{"formula": "zinc-blende gallium(III) antimonide (110) surface", "sg": "F-43m, No. 216", "case": "8.8 Å film", "xc": "r²SCAN+D4", "electron affinity (EA) [eV]": 3.96, "experiment": "electron affinity = 4.06 eV (single crystal, (110) face, photoelectric threshold minus gap)"}
{"formula": "SnSiGe2 (11-20) surface", "sg": "R3m, No. 160", "case": "6.3 Å film, hydrogen-capped", "xc": "GGA-PBE", "electron affinity (EA) [eV]": 3.53}